First-principles data

Pb4C3Ge (space group P-4m2) | DFT (r2SCAN) (remark: doubtful: it includes the strain energy of another functional's geometry) | ΔHf: 1.20 eV/atom
Ag4InBi (space group R3) | WC | ΔHf: 0.03 eV/atom
InScAl2O6 (space group Cm) | DFT (r2SCAN) | ΔHf: -2.96 eV/atom
MgSn3Zn2O6 (space group Pm) | revPBE+D3(BJ) (remark: doubtful: it includes the strain energy of another functional's geometry) | ΔHf: -1.31 eV/atom